Ge dangling bond (backed by three O) with P in place of the Ge near the interface of GeO2 on Ge(001), in the amorphous GeO$_{2}$, 3.6 Å away from interface 2 / HISS (remark: one site in one model; one charge is only metastable; the same calculation in HSE06 missed its lab check) / (+1/0) charge transition level above the Ge VBM -0.59 eV
perovskite BaZrO$_{3}$ supercell of 8 formula units with 1 Zr replaced by Ga and 1 H added interstitially, stress-free P1 cell, most stable ordering found, pseudocubic frame with a ≤ b ≤ c / PBEsol (remark: not checked against measurements; its symmetry isn't settled; includes local shifts around the defects) / average polar shift of Zr in the a direction 0.006 angstrom / b component of the average Zr polar displacement 0.029 angstrom / mean polar off-centring of zirconium along the c axis 0.000 angstrom / ionic polarisation (point-charge model, formal valences) 0.9 μC/cm2